Computed values

[hybrid DFT (HSE06)] PtHg in P4/mmm, (110)-oriented surface, 16.8 Å film (remark: doubtful: it includes the strain energy of another functional's geometry): surface energy = 0.97 J/m²
[DFT (PBEsol)] delafossite ScAgO2 in R-3m, (11-20) surface, 4.8 Å film: surface energy = 1.18 J/m²
[DFT (PBEsol)] Mg2Cd2STe3 in Cm, (010)-oriented surface, 11.1 Å film: surface energy = 0.33 J/m²
[r2SCAN+rVV10] TaNi2Al in Fm-3m, (110) surface, 10.5 Å film: surface energy = 2.48 J/m²